{"formula": "Ag2BeSnS4", "sg": "I-42m", "xc": "r2SCAN", "V/N [A^3/atom]": 21}
{"formula": "BeCu2GeTe4", "sg": "I-4", "xc": "r2SCAN+rVV10 with the gap of HSE06, with independent particles", "k_film(365 nm)": 1.39, "refractive index n of the film at 365 nm": 3.35}